HSEsol gives Pt5Rh [C2/m, No. 12] (+3.6% uniaxial strain along [100], other dimensions held) a calculated band gap of 0.00 eV.

OFR2 gives Ga2ZnPd4Sc [P4/mmm, No. 123] a near-Fermi-level density of states (DOS, window half-width ≈ 0.2 eV) of 0.485 states/eV per atom.

SevenNet-0 (machine-learned potential) gives Al3InNSb3 [R3m, No. 160] a bulk modulus K of 49 GPa.

PET-OMat-S (machine-learned potential) gives In2Ru2LaB [P4/mmm, No. 123] a frequency of the lowest Γ-point optical mode (negative values denote imaginary frequencies) of 66.74 cm^-1.